formula & symmetry & method & remark & result \\
\hline
Cr₆ErGe₆ & Amm2, #38 & r2SCAN & 4f moments left out & log moment slope with log volume 1.67; hydrostatic bulk modulus 81.9 GPa \\
PdCuTl₂F₆ & I4/mmm, #139 & r²SCAN+U & - & mean Bader basin volume (Tl) 25.3 Å³; mean Bader basin volume (Cu) 8.8 Å³; mean Bader basin volume (Pd) 13.9 Å³; mean Bader basin volume (F) 12.7 Å³ \\
RhLaAsN & P4/nmm, #129 & HSE06 & - & calculated band gap 0.00 eV \\
MgSi₁₆O₃₂ & P2/m, #10 & r2SCAN & - & hole mass (at 2° from c) 19 m_e; hole mass (at 2° from the normal to the bc plane) 22 m_e; hole mass (along b) 30 m_e \\
C6H5N2Cl & P-1 & r²SCAN+rVV10 & - & bulk over shear modulus 3.06; longitudinal sound speed 3.69 km/s; transverse sound speed 1.76 km/s; mean sound speed 1.98 km/s; Debye temperature 264 K; minimum lattice thermal conductivity 0.80 W/(m K) \\
Ca2LaZn2 & Cmcm & r2SCAN & - & volume 28.5 Å³/atom \\
AuSrBaSi₃ & Fmmm, #69 & r2SCAN & - & formation energy -0.66 eV/atom \\
Ba2InSbTe5 & Pnma & r²SCAN+rVV10 & - & mean Bader basin volume (Ba) 28.6 Å³; mean Bader basin volume (In) 23.4 Å³; mean Bader basin volume (Sb) 26.4 Å³; mean Bader basin volume (Te) 43.7 Å³ \\